DFT results

4L-MoS₂ (AbA CaC AcA CbC), sites lettered from the bottom, anions in capitals by rev-vdW-DF2 with spin-orbit coupling (remark: not checked against measurements) -> share of the conduction band minimum on layer 1 from the bottom 10 %, share of the conduction band minimum on layer 2 from the bottom 40 %, share of the conduction band minimum on layer 3 from the bottom 40 %, share of the conduction band minimum on layer 4 from the bottom 10 %